DFT results

HISS run on RuIn3 (space group P42/mnm, No. 136), +2.4% uniaxial strain along [110], other dimensions held finished: theoretical smallest direct gap = 1.119 eV, energy relative to the unstrained cell = 7.347 meV/atom, uniaxial stress, positive in tension = 4.343 GPa
HISS run on BAl2N3 (space group Cmc21) finished: theoretical smallest direct gap = 6.910 eV